AuLaGe [No. 186] was studied in r²SCAN, where its formation energy from the elements equals -0.98 eV/atom.